Calculated properties

When HgGa2O4 (space group Fd-3m, No. 227) is calculated with DFT-r2SCAN, the enthalpy of formation is -1.56 eV/atom.

We ran HSE06+D3 on MnHfSi2Se6 (space group R3, No. 146) and found that its net spin moment is 0.00 μB/atom.

When NaLiSrMgF6 (space group P2_1, No. 4) is calculated with DFT-r2SCAN, the net spin moment is 0.00 μB/atom.

When chalcopyrite-type LiPN2 (temperature: 300, mass of: Li, mass: 1.0) is calculated with Boltzmann equation in the hybrid HSE06, with Li's mass set to 1, the ⟨κl⟩ (300 K, BTE, HSE06, one element assigned a different mass) is 123.25 W/mK, the maximum directional κ_lat at T = 300 K from the phonon BTE with HSE06 force constants and an artificial mass for one element is 139.95 W/mK, the HSE06 Boltzmann-transport lattice thermal conductivity κl along the poorest-conducting direction at 300 K after mass substitution on one element is 114.90 W/mK, the lattice thermal conductivity anisotropy ratio κ_max/κ_min at 300 K (BTE, HSE06, one element's mass changed) is 1.22, the average isotopically pure lattice thermal conductivity at 300 K (BTE, HSE06, atomic mass of one element changed) is 123.56 W/mK and the average fractional linewidth Γ/ω at T = 300 K from the HSE06 phonon BTE with a fictitious mass for one atomic species is 0.41 %.

We ran r²SCANh on BaNbO2N (space group P4mm) and found that its net spin moment is 0.00 μB/atom.

We ran DFT-r2SCAN on Sc3NiAl3Ge2 (space group P-62m, No. 189) and found that its enthalpy of formation is -0.79 eV/atom.

We ran r²SCAN+rVV10 on the (100) surface of TiOF (space group P21/c) and found that its E_surf is 0.93 J m-2.

When Sc3Se3S (space group I4_132, No. 214) is calculated with DFT-r2SCAN, the net spin moment is 0.00 μB/atom.

When a (210) slab of orthorhombic Ba2SiO4 (space group Pnma, No. 62) is calculated with DFT-r2SCAN, the E_surf is 0.81 J m-2.

We ran HSEsol, of the electrons alone, at long wavelengths on BaIn2Se4 (space group Fddd, No. 70) and found that its birefringence is 0.283 and its refractive index (RI) is 2.383.

When ordered AlAs0.5P0.5 (space group I-42d, No. 122) (carriers: holes, per-atom: 0.1) is calculated with DFT-r2SCAN, the SC transition temperature (r2SCAN, hole-doped, 0.1 h⁺/atom) is 1.1 K, the anisotropic Tc at a doping of 0.1 holes per atom (r2SCAN) is 1.1 K, the e-ph coupling parameter for 0.1 doped holes per atom using the r²SCAN functional is 0.44 and the ω_log (r2SCAN, 0.1 holes/atom) is 18.3 meV.

When Lu2W3O12 (space group C2/c, No. 15) is calculated with r²SCANh, the enthalpy of formation is -2.81 eV/atom.

When HfV3O9 (space group Cc) is calculated with r²SCAN+U (remark: the magnetic order is undecided), the site magnetic moment (max.) is 0.58 μB, the magnetisation μ0M is 0.05 T and the magnetic energy difference ΔE = E_other − EFM (lowest-energy other order) is 0.0 meV per magnetic atom.

We ran DFT-r2SCAN on Ba6Pb10Zr5O16Se4S6 (space group I4/mmm) and found that its bulk modulus B is 83 GPa.

When NiPtO2 (space group I4_122, No. 98) is calculated with r²SCAN+U, the ρ_calc is 9.94 g/cm3.

We ran DFT-r2SCAN on Mg6ZnBe5Si6O24 (space group P1, No. 1) and found that its αV/3 at 300 K (r2SCAN, full QHA) is 2.2 ×10⁻⁶ K⁻¹, its proportion of the positive part of the thermal expansion coefficient α at 300 K cancelled by phonons with Grüneisen parameter γ < 0, from the r2SCAN functional is 38 % and its thermoelastic relaxation strength at 300 K (r2SCAN) is 0.71 parts per thousand.

When Cs8TlPb6BiO12 (space group P1, No. 1) is calculated with DFT-HSE06, the mean atomic volume is 28.0 Å^3/atom.

When Er2Cu2In (space group P4/mbm, No. 127) is calculated with DFT-r2SCAN, the ρ_calc is 9.47 g/cm3, the decomposition energy ΔEd (compound minus competing phases) is -39 meV/atom and the density of states at the Fermi energy is 0.76 per eV per atom.

We ran DFT-r2SCAN on Mn2Fe3Co4 (space group I4/mmm, No. 139) and found that its site magnetic moment (max.) is 3.41 μB, its magnetisation μ0M is 0.00 T, its magnitude of the spin polarization at the Fermi level is 0.00 % and its magnetic energy difference ΔE = E_other − EFM (lowest-energy other order) is -46 meV per magnetic atom.

When Tl2InGaTe4 (space group P4/nbm, No. 125) is calculated with AMSET without the carriers' screening of phonons (r²SCAN's bands fitted to HSE06's, with spin-orbit coupling), the n-type carrier mobility at 600 K computed with AMSET is 21 cm² V⁻¹ s⁻¹, the AMSET-calculated power factor (PF) at 600 K, maximised over electron concentration is 18.5 μW/(cm K²), the n-type Seebeck coefficient S (10¹⁹ cm⁻³, 600 K, AMSET) is -411 uV/K, the maximum figure of merit zT under electron doping at 600 K using an assumed lattice thermal conductivity is 0.70, the AMSET-calculated n-type mobility at 600 K along the axis with the second-highest mobility is 19 cm² V⁻¹ s⁻¹ and the electron POP scattering rate at 600 K (undoped crystal) is 196.1 per ps.

We ran DFT-r2SCAN on Lu2Al3C3N (space group P63/mmc) and found that its net spin moment is 0.00 μB/atom.

We ran DFT-r2SCAN on a (010) slab of PbLa2O5 (space group Pnma, No. 62) and found that its E_surf is 0.85 J m-2.

We ran DFT-r2SCAN on TlNi8F24 (space group Pm-3) and found that its site magnetic moment (max.) is 1.24 μB, its magnetisation μ0M is 0.33 T, its magnitude of the spin polarization at the Fermi level is 100 % and its magnetic energy difference ΔE = E_other − EFM (lowest-energy other order) is 13 meV per magnetic atom.

We ran Boltzmann transport at a constant relaxation time (r²SCAN's bands fitted to HSE06's, with spin-orbit coupling) on ScTi2Co2Sb3 (space group Pmn2_1, No. 31) (temperature: 600, bands: hse06, doping: 21) and found that its S (p-type, 10²¹ cm⁻³, 600 K, constant τ) is 66 uV/K, its hole conductivity effective mass at p = 10²¹ cm⁻³ and 600 K is 1.03 m₀, its p-type Fermi surface complexity factor Nv*K* (10²¹ cm⁻³, 600 K) is 1.1, its p-type power factor maximised over carrier concentration at 600 K for a 10 fs scattering time is 16.2 μW/(cm K²), its best-axis power factor S²σ at optimal hole doping at 600 K for a relaxation time of 10 fs is 28.1 μW/(cm K²) and its p-type power factor anisotropy at 600 K (best-axis peak over worst-axis value at the same doping) is 49.6.

We ran r²SCAN+rVV10 on a (311) slab of KAu (space group Fm-3m, No. 225) and found that its ionization potential (IP) is 4.20 eV.

We ran r²SCAN+rVV10 on NaPS2 (space group Cc, No. 9) and found that its mean atomic volume is 22.3 Å^3/atom.

When Pt5Hf4SnS20 (space group P2/m) is calculated with G0W0 with spin-orbit coupling, the theoretical bandgap energy is 1.52 eV.

We ran DFT-r2SCAN on LuHfAu4 (space group P4/mmm, No. 123) and found that its shear modulus of elasticity is 57 GPa and its tensile modulus is 152 GPa.

When FeInF5 (space group C2/c) is calculated with HSE06, on the structure from r²SCAN+U, the optical permittivity ε_opt is 2.27.

We ran r²SCAN+rVV10 on ordered Sn0.75Ge0.25 (space group P-4m2, No. 115) and found that its energy width of the hyperbolic regime is 0.00 eV, its chroma in the L*a*b* color space is 5, its CIE 1976 lightness (L*) is 71, its a* is 1, its CIE b* is -5 and its flat-surface solar absorptance is 54 %.

We ran r²SCAN+U+rVV10 on CuBeF4 (space group P2_1/c, No. 14) (remark: the magnetic order is undecided) and found that its site magnetic moment (max.) is 0.82 μB, its magnetisation μ0M is 0.00 T and its magnetic energy difference ΔE = E_other − EFM (lowest-energy other order) is -0.5 meV per magnetic atom.

When NaCuMo2N4 (space group R-3m) is calculated with r²SCAN+rVV10 (remark: the magnetic order is undecided), the net spin moment is 0.04 μB/atom.